First-principles data

Q: What does rev-vdW-DF2 give for the reaction hfac* + HI* → Hhfac* + I* on Ru(0001) (Hhfac: hexafluoroacetylacetone (enol), hfac: hexafluoroacetylacetonate) (remark: not checked against measurements)?
A: The reaction energy with each species adsorbed separately is -1.94 eV.

Q: What does optB88-vdW//rev-vdW-DF2 give for the reaction MoO2(CH3C(O)CC(CH3)O)(acac)* → MoO2(acac)* + CH3C(O)CC(CH3)O* on Mo(110) (acac: acetylacetonate) (remark: this method puts whole depositions too far uphill; close to its periodic image, so may depend on the cell's size)?
A: The reaction energy with each species adsorbed separately is -0.82 eV.